With r2SCAN on HSE06 geometries, we obtain for a B–H defect pair (B$_{N}$–H$_{i}$) in h-boron nitride (space group P6$_{3}$/mmc, no. 194) (at the measured lattice, charge 0, spin 1/2, about Cs symmetry, nucleus: B with 1 H at 1.24 Å and 3 B at 1.59 to 1.69 Å, part of the defect and with the most spin) (remark: in a test radical the isotropic part was over 25% off the all-electron value) an isotropic ¹¹B hyperfine coupling a of 61.6 MHz and an axial ¹¹B hyperfine coupling b (A∥ = a + 2b) of 33.2 MHz.